{"compound": "amorphous In-Ga oxide (In:Ga = 1:5)", "system": "O atom (bonded to 3 Ga; 2.98 Å from the defect) at interstitial H (charge -1; as a hydroxyl; nearest metals Ga at 2.4 Å, Ga at 2.7 Å, In at 2.7 Å, Ga at 2.8 Å and In at 3.2 Å)", "method": "HSE06 on r²SCAN geometries", "remark": "such values missed their lab check; a learned potential made the glass; it may ionize in a larger cell; metals trap two of the electrons, and in HSE06 such forms are almost never as stable as charge +1", "C_Q(¹⁷O) [MHz]": 4.34}
{"compound": "amorphous mixed oxide of indium, gallium and zinc in the atomic proportions 1:4:1", "system": "O atom (bonded to 1 In and 2 Ga; 3.31 Å from the defect) at an O vacancy (charge +2; the missing O was bonded to 1 Ga and 2 Zn; nearest metals Ga at 2.2 Å, Zn at 2.4 Å, Zn at 2.6 Å, Ga at 3.2 Å and Ga at 3.5 Å)", "method": "HSE06 on r²SCAN geometries", "remark": "such values missed their lab check; a learned potential made the glass; includes a lasting rearrangement of the glass", "C_Q(¹⁷O) [MHz]": 6.13}
{"compound": "amorphous indium gallium oxide with an atomic In:Ga ratio of 3:1", "system": "O atom (bonded to 1 In and 2 Ga at 1.88 to 2.11 Å), quenched sample no. 6, free of defects", "method": "DFT (r2SCAN)", "remark": "such values missed their lab check; a learned potential made the glass", "C_Q(¹⁷O) [MHz]": 2.88, "electric-field-gradient (EFG) asymmetry η": 0.46}
{"compound": "amorphous In-Ga-Zn oxide (In:Ga:Zn = 2:1:3)", "system": "O atom (bonded to 2 In, 1 Ga and 1 Zn; 2.78 Å from the defect) at an O vacancy holding one H (charge +1; as H on metal; the missing O was bonded to 1 In, 1 Ga and 1 Zn; nearest metals Zn at 1.9 Å, In at 2.2 Å, In at 3.0 Å, Zn at 3.1 Å and Zn at 3.1 Å)", "method": "HSE06 on r²SCAN geometries", "remark": "such values missed their lab check; a learned potential made the glass; includes a lasting rearrangement of the glass; the sign means little, as η is near 1", "C_Q(¹⁷O) [MHz]": 1.80}
{"compound": "amorphous In-Zn oxide (In:Zn = 2:1)", "system": "O atom (bonded to 3 In and 1 Zn; 3.28 Å from the defect) at two interstitial H from a split H2 (charge 0; as one H on metal and a hydroxyl; the metals nearest to either H are Zn at 1.8 Å, In at 2.0 Å, Zn at 2.5 Å, In at 2.6 Å and In at 2.6 Å)", "method": "DFT (r2SCAN)", "remark": "such values missed their lab check; a learned potential made the glass", "C_Q(¹⁷O) [MHz]": -1.77, "electric-field-gradient (EFG) asymmetry η": 0.69}
{"compound": "amorphous mixed oxide of indium, gallium and zinc in the atomic proportions 2:3:1", "system": "O atom (bonded to 3 In and 1 Zn; 3.60 Å from the defect) at an O vacancy (charge +2; the missing O was bonded to 2 In and 2 Ga; nearest metals Ga at 2.2 Å, In at 2.4 Å, In at 2.5 Å, Ga at 3.0 Å and Ga at 3.3 Å)", "method": "DFT (r2SCAN)", "remark": "such values missed their lab check; a learned potential made the glass", "C_Q(¹⁷O) [MHz]": 2.17, "electric-field-gradient (EFG) asymmetry η": 0.80}
{"compound": "amorphous indium gallium oxide with an atomic In:Ga ratio of 1:1", "system": "O atom (bonded to 1 In and 2 Ga; 3.14 Å from the defect) at an O vacancy holding one H (charge +1; as H on metal; the missing O was bonded to 1 In and 2 Ga; nearest metals Ga at 1.9 Å, In at 2.3 Å, Ga at 2.8 Å, In at 3.5 Å and In at 3.6 Å)", "method": "LAK on r²SCAN geometries", "remark": "such values missed their lab check; a learned potential made the glass", "C_Q(¹⁷O) [MHz]": -5.48}
{"compound": "amorphous gallium zinc oxide with an atomic Ga:Zn ratio of 2:1", "system": "O atom (neighbours Ga at 1.83 Å (which has 4 O), Ga at 1.87 Å (4 O), Zn at 1.97 Å (4 O); 2.84 Å from the defect) at an O vacancy holding one H (charge +1; as H on metal; the missing O was bonded to 3 Ga; nearest metals Ga at 1.8 Å, Ga at 1.9 Å, Ga at 2.9 Å, Ga at 3.5 Å and Zn at 3.5 Å)", "method": "LAK on r²SCAN geometries", "remark": "such values missed their lab check; a learned potential made the glass; the sign means little, as η is near 1", "C_Q(¹⁷O) [MHz]": 5.30, "electric-field-gradient (EFG) asymmetry η": 0.95}